Calculated properties

At the r2SCAN+rVV10 level, a free-standing TiO₂(110) thin film (rutile, P42/mnm, 6 cation layers) (unpassivated slab, 2×1 in-plane supercell, 2 In in place of Ti and 1 missing O per 38 Å², dopants in the second cation plane) (remark: not checked against measurements) shows a solution energy (taking up bixbyite In2O3 and giving off rutile TiO2) of 1.239 eV per In and a dopant-induced shift in the vacuum-level step ΔE_vac (dopant side minus far side) of -0.35 eV.
According to HSE06 on r2SCAN+rVV10 geometries, Mg/Zr co-doped rocksalt AlN with 25% Mg and 25% Zr on the cation sites (zero pressure, one Al₂₄Mg₁₂Zr₁₂N₄₈ SQS) (remark: not checked against measurements) has a valence-band maximum relative to that of the wurtzite phase, aligned at the anions of 0.48 eV and a conduction band minimum relative to that of the wurtzite phase, anion-aligned of -0.81 eV.
At the PBE0-D3(BJ) on r2SCAN+rVV10 geometries level, the reaction C=C + NH3 → C(NH2)-CH of one molecule with one C=C bond in hydrogenated amorphous carbon (a-C:H) with 36% H (modelled as C96H54) (at one 1.36 Å bond picked for a low transition state, with the attacked C bonded to 3 C, and the double bond's other C to 3 C at angles of 117° and 124° to the bond) (remark: the glass is a bond-switching model) shows a theoretical Eg(Γ) before the molecule arrives of 3.52 eV, a theoretical supercell band gap at Γ with the unreacted molecule nearby of 3.56 eV, a theoretical Γ-point band gap of the cell at the transition state of 2.92 eV and a theoretical Γ-point electronic gap of the cell in the reaction's final state of 3.69 eV.
According to harmonic transition-state theory on optB88-vdW//rev-vdW-DF2, HCOOH* dissociation to HCOO* + H* on F/Rh(111) with 9.9 F atoms/nm² (supercell area of 1.01 nm²) (remark: the same calculation in rev-vdW-DF2 missed its lab check on clean surfaces' barriers; the barrier may be too high, as the path starts above the reactants' lowest state; any barrier to entering the layer is left out) has a log10 of the reactive sticking coefficient at 300 °C, neglecting site blocking by the layer of -4.4.
At the rev-vdW-DF2 level, an ordered monolayer of the phosphonic acid C8H19O3P (R-PO(OH)2 → RPO3H* + ½ H2, R = octyl) on bare Ta(110) surface (remark: this kind of calculation missed its lab check) shows a most stable coverage by energy per molecule (among 3.72, 4.35 and 5.21) of 3.72 molecules/nm².
At the DFT-PBEsol level, the band of the Zr-O stretch of OH bonded to Zr (one mode per cell) at the reacting site after the step O-HfCl3* + H2O → O-HfCl2(OH)* + HCl (earlier: HfCl4 binds at O-H and loses Cl as HCl) on hydroxylated (1̄11) surface of monoclinic ZrO₂ with 4.5 bridging OH groups per nm² (1.3 nm² surface cell) (remark: not checked against measurements; the product may have lower forms; less sure, as it couples to atoms that were held; rough, from few k-points) shows a per-cell infrared absorption intensity summed over x and y in the surface plane of 82 km/mol.
At the DD-PBE0 on HSE06 geometries level, Al-site Be adjacent to Al-site Ca in w-aluminium nitride (charge -1, spin 1/2, about C1 symmetry, nucleus: Al with 4 N at 1.85 to 1.92 Å, 1.92 Å from the atom with the most spin) (remark: the isotropic part lacks core polarization) shows an a_iso(²⁷Al) of -22.5 MHz and a ²⁷Al dipolar hyperfine coupling b (A∥ = a_iso + 2b) of 0.84 MHz.
According to G0W0@ωB97X-D3(BJ)//ωB97X-D3(BJ), gaseous VMe4 (name: tetramethylvanadium) (remark: not checked against measurements) has a vertical ionization energy from occupied level 7 (counted from the HOMO, degenerate levels as one) of 14.0 eV and a vertical ionization energy from occupied level 8 (counted from the HOMO, degenerate levels as one) of 21.5 eV.
At the r2SCAN+rVV10 level, initially bare ZrN(100), after adsorbing 19.1 S per nm² (0.84 nm² cell) (remark: a rebuilt layer, which a real surface needn't reach; the slab may be too thin) shows a Bader charge before modification (mean), lifted surface N bonded to 1 added S of -1.93 e, an average Bader charge after modification on lifted surface N bonded to 1 added S of -1.57 e, an initial mean length of the N–Zr back bonds that survive modification, for surface N that ends up lifted and bonded to 1 added S of 2.309 angstrom and an average post-modification N–Zr bond distance over the unbroken backbonds of lifted surface N coordinated to 1 added S of 2.292 angstrom.
According to DFT-r2SCAN, a Zn atom (bonded to 5 O; to 6 O without the defect; 3.70 Å from the defect) at interstitial H (charge -1; as a hydroxyl; nearest metals Ga at 2.4 Å, Zn at 2.5 Å, Zn at 2.6 Å, Zn at 2.6 Å and Ga at 2.7 Å) in amorphous GaZnO_x (Ga/Zn = 2/1) (remark: not checked against measurements; a learned potential made the glass; metals trap two of the electrons; includes a lasting rearrangement of the glass; without the cell's charged background, about 0.2 eV higher per unit of positive charge; with the core hole its sign may differ) has an initial-state Zn 1s core-level shift (CLS) from the mean Zn binding energy in the defect-free film of -0.31 eV and a defect-induced initial-state shift in the Zn 1s binding energy of the same atom of 0.09 eV.
At the PBEsol with a finer k-mesh on r2SCAN+rVV10 geometries level, a shorted capacitor of wurtzite Al0.67Sc0.33N (0001) between Co(0001) electrodes (8 cation planes thick, ordered alloy with zigzag chains of the rarer cation, hcp Co strained to fit the film, abrupt single-domain model) (remark: the same calculation in HSE06 missed its lab check; an electrode reconstructed) shows an electron Schottky barrier height with polarization pointing away from the interface of 1.20 eV, a conduction-band offset from the electrode Fermi level (P toward the interface) of 1.29 eV, a hole Schottky barrier height with polarization pointing away from the interface of 1.62 eV and a hole SBH at the interface on the head side of the polarization vector of 1.53 eV.
At the PBEsol on r2SCAN geometries level, Mg migration by the vacancy mechanism in NbSi2 (P6222) (on Si's site, paired with a vacancy of Si) (remark: not checked against measurements) shows a binding energy of the solute–vacancy pair (positive values mean binding) of 0.16 eV.
At the transition-state theory on r2SCAN+rVV10 level, the reaction Si-O + H2S → Si-SH + H-O of one molecule with one Si-O bond in organosilicate glass (SiCOH) with 25% of the bridging O atoms replaced by CH₂ (Si₃₂C₁₆O₄₈H₃₂ supercell) (a single typical 1.62 Å bond between the attacked Si (bound to 4 O) and the leaving O (bound to 2 Si, bond angle 136°)) (remark: not checked against measurements; the glass is a bond-switching model; leaves out any barrier to the bond's final parting; no tunnelling or back reaction) shows a log10 prefactor (s⁻¹, incl. ZPE term, 25 °C) of 12.2, a log10 rate coefficient (s⁻¹, molecule already at the bond, 400 °C) of -1.8, a log10 of the number of reactions per bond per second at 400 °C when equilibrated with the gas at 1 bar of -13.2, a log10 prefactor (s⁻¹, incl. ZPE term, 400 °C) of 12.4, a log10 rate coefficient (s⁻¹, molecule already at the bond, 900 °C) of 4.3 and a log10 of the number of reactions per bond per second at 900 °C when equilibrated with the gas at 1 bar of -5.4.
At the r2SCAN+rVV10 level, a C atom (in a molecule with no bond to the surface; bonded to 3 H and C) of intact adsorbed Pt(MeCp)Me3 on amorphous Al2O3 with 7.2 OH per nm² (coverage 0.90 per nm²) (remark: one small patch, and a learned potential made the glass; the surface is metastable, as it has a lower form) shows an internuclear distance of the carbon-hydrogen bond of 1.09 angstrom, a length of the C–C bond of 1.49 angstrom and a height above the topmost non-hydrogen atom of the adsorbate-free surface of 1.7 angstrom.
At the RPBE//rev-vdW-DF2 level, Ru(CH3)Cp(CO)2 adsorbed on Ru(0001) precovered with 1.9 (Cp) per nm² (supercell area of 1.59 nm²) (remark: the same calculation in rev-vdW-DF2 missed its lab check on clean surfaces) shows an adsorbate binding energy (negative = attractive) of 0.12 eV.
According to a mean-field microkinetic model on r2SCAN+rVV10//rev-vdW-DF2 (worse than guessing on published processes), thermal ALD of Ti5Si3 on Si/Ti-terminated Ti5Si3(0001) from Ti(CH3)2Cp2, then Si2H6 (doses: 10 Pa for 2 s then 100 Pa for 10 s, with 5 s purges) (remark: this model missed its lab check; the model has no sink for the precursor's carbon, so any that stays limits growth; no growth of Ti5Si3, with solid TiC favoured; that may be false, as this functional puts deposition too far uphill) has a net Si loading per cycle at T = 100 °C of 0.00 atoms/nm² and a net Ti loading per cycle at T = 100 °C of 0.00 atoms/nm².
According to PBEsol on HSE06 geometries, Hf-site La adjacent to Hf-site Y in polar orthorhombic hafnium dioxide (Pca2₁, No. 29) (charge -1, spin 1/2, about C1 symmetry, nucleus: Hf with 7 O at 2.04 to 2.25 Å, 4.07 Å from the atom with the most spin) (remark: this charge is never the stable one; the electron may be partly the host's own) has an atomic spin population (Voronoi partitioning) of 0.008 electrons.
At the LC-ωPBE-D3(BJ)/SMD//B3LYP-D4 level, the aqueous cleavage of the Ge-Ge bond of Ge(OGeH3)(GeH3)2-GeH3 (a cluster model of germanium under its native oxide) by HF2⁻ (3 further explicit waters, etchant at 1 mol/L, direct path with no adduct) (remark: this method missed its lab check) shows a reactant-complex free energy at 25 °C, referenced to the free reactants of 24.8 kJ mol⁻¹, a Gibbs free energy of the first transition state (Ge-F bond formation and Ge-Ge bond cleavage) relative to the separated reactants at 25 °C of 141.0 kJ mol⁻¹, a Gibbs energy with respect to the infinitely separated reactants of the intermediate with the bond cleaved and a new group attached to the centre at 25 °C of 129.4 kJ mol⁻¹, a free energy of the hydrogen-transfer transition state TS2 with respect to the isolated reactants at 25 °C of 136.3 kJ mol⁻¹ and a product-complex free energy at 25 °C, referenced to the free reactants of 24.8 kJ mol⁻¹.
At the r2SCAN+rVV10 level, the Re/o-HfO₂/Re stack in short circuit ((111)-oriented Pca2_1 film, (0001)-oriented metal) (6 cation planes thick, hcp Re strained to fit the film, abrupt single-domain model, polarization counted from cubic fluorite, at the interface that the polarization points away from) (remark: not checked against measurements) shows an out-of-plane separation Δz between the film's outermost cations and the electrode's terminating plane of 2.98 angstrom, a rumpling of the electrode's first atomic plane of 0.23 angstrom, a Bader charge per unit area of the electrode half nearer the interface of 1.54 e/nm², a mean O Bader charge (outermost O sites of the film) of -1.26 e and a furthest extent of the film's oxygen beyond its last cation layer towards the electrode of 0.98 angstrom.
At the transition-state theory on r2SCAN+rVV10 level, an isolated Zr adatom at a close-packed step edge of Mo(110) (remark: this method missed its lab check on barriers; the slab's magnetism may be an artefact) shows a hopping rate per path along the step edge, at its foot, at 25 °C of 39000 s⁻¹, a hopping rate per path along the step edge, at its foot, at 100 °C of 1.4e+06 s⁻¹, a hopping rate per path along the step edge, at its foot, at 250 °C of 8.7e+07 s⁻¹ and a hopping rate per path along the step edge, at its foot, at 400 °C of 8.4e+08 s⁻¹.
According to HISS, zinc on the hafnium site near the interface of a-HfO₂ on a-InGaZn₄O₇ (at a depth of 5.9 Å in amorphous HfO₂ from interface 1, 6-fold coordinated by O) (remark: one site in one model; a metastable level in HSE06; the same calculation in HSE06 missed its lab check) has a -1/-2 trap level above the valence band edge of amorphous InGaZn₄O₇ of 1.79 eV.
At the RPBE//rev-vdW-DF2 level, Al(CH₃)₃ adsorbed on Al-terminated Al₃Ti(110) precovered with 17.9 Ti per nm² (supercell area of 1.4 nm²) (remark: the same calculation in rev-vdW-DF2 missed its lab check on clean surfaces; the surface itself rearranges; the program warned about an electronic state; an adsorbed state may be short-lived; it may split as it lands) shows an adsorbate binding energy (negative = attractive) of -1.99 eV.
According to ωB97X-D3(BJ), the MoF₅I + HI → MoF₄I₂ + HF protolysis transition state in the gas phase (along the singlet reaction coordinate) has a Mo···F separation in the bond undergoing cleavage of 2.04 angstrom, a MBO(Mo–F) for the breaking bond of 0.55, a H···I separation in the bond undergoing cleavage of 1.75 angstrom, a MBO(H–I) for the breaking bond of 0.67, an incipient Mo–I bond distance of 3.09 angstrom and a Mayer bond order between the bond-forming Mo and I atoms of 0.64.
At the PBEsol on rescaled r2SCAN geometries level, a freestanding NW (wire axis ∥ [101̄0], D = 0.97 nm) of hexagonal TaSi₂ (tantalum disilicide) (P6₂22, No. 180) (42-atom Ta₁₄Si₂₈ repeat unit) (remark: partly reconstructed from the ideal cut) shows a DOS at EF of 0.480 states/(eV atom).
According to DFT-r2SCAN, P-site S at the 90° In-core Shockley partial in cubic InP (indium(III) phosphide) (F4̄3m, No. 216) (Burgers vector 1/6⟨112⟩, line along ⟨110⟩, glide plane (111), core structure: glide set, with the double-period reconstruction, one defect per 16.7 Å of line) has a nearest-neighbour distance of S in the bulk, charge state +1 of 2.65 angstrom and a Löwdin charge of S in the bulk, charge state +1 of -0.28 e.
According to HSE06-D3(BJ)//r2SCAN+rVV10 with a ωB97M-V cluster correction, the etch step (*Si)SiBr3 + Br(g) → *Si• + SiBr4(g) (Br• breaking the last Si-Si back bond; once the site has reacted with 2 HBr) on Si(111) with a full layer of H, one on each top Si atom (1.15 nm² supercell) (remark: not checked against measurements; without the halogen atom's spin-orbit coupling) has an energy of adsorption before the reaction step (negative if bound) of -0.20 eV.
At the DFT-PBEsol level, cubic BAs (boron monoarsenide) (F4̄3m, No. 216) (under uniaxial tension along [221], all other stress components relaxed) shows a σ_true at 15% tensile strain of 29.5 GPa, a σ_true at 17.5% tensile strain of 30.1 GPa, a σ_true at 18.8% tensile strain of 29.6 GPa and a σ_true at 20% tensile strain of 28.1 GPa.
According to B2GP-PLYP-D3(BJ)//ωB97X-D3(BJ), the gas-phase ion-pair formation e⁻ + Zr(OMe)3(OSiMe3) → Zr(OMe)2(OSiMe3)⁺ (rearranged) + OCH3⁻ + e⁻ (remark: not checked against measurements) has a thermochemical threshold at 0 K of 9.04 eV.
At the HSE06 on r2SCAN+rVV10 geometries level, polar orthorhombic (Pca21) HfO2 with Y on 12.5% of the cation sites and compensating vacancies on 3.12% of the O sites ((001) film at 0% biaxial strain, one quasi-random Hf28Y4O62 cell, lowest unconstrained path found for polarization reversal in 32 formula units) shows a theoretical band gap (at the transition state) of 5.62 eV.
At the r2SCAN+rVV10 level, a loss peak (mostly the umbrella of CH3 bonded to O) in the infrared difference spectrum (after less before, reacting groups only, field normal to the surface, 20 cm-1 line width) of the step OMe* + H* → MeOH (earlier: MeOH dissociates at a bond to H) on clean Ir(111) surface (1.0 nm² surface cell) (remark: not checked against measurements; the product may have lower forms) shows an IR int. loss (normalized per cell, height-matched single line) of 2.5 km/mol.
According to DFT-r2SCAN, interstitial oxygen in amorphous gallium zinc oxide (Ga:Zn = 1:2) (at a site where it rests at charge 0 as a peroxide ion, with O bonded to Zn at 1.97 Å, Zn at 2.04 Å, Zn at 2.20 Å, and O bonded to Zn at 2.01 Å, Ga at 2.20 Å, Zn at 2.50 Å, Fermi level at the conduction band minimum, against ½O2) (remark: a learned potential made the glass; not checked against measurements, and a related check on crystals missed; one site in one model) has a defect formation energy, q = -2 of -1.48 eV.
According to DFT-HSE06, Ga-site Fe adjacent to Ga-site Sc in wurtzite gallium(III) nitride (charge 0, spin 5/2, about C1 symmetry, nucleus: Ga with 4 N at 1.94 to 1.96 Å, 3.2 Å from the atom with the most spin) (remark: the isotropic part lacks core polarization) has a principal value of A(⁶⁹Ga) closest to zero of 5.49 MHz, a gallium-69 hyperfine parameter along the principal axis of second-strongest coupling of 6.15 MHz and a ⁶⁹Ga A-tensor eigenvalue of largest magnitude of 9.23 MHz.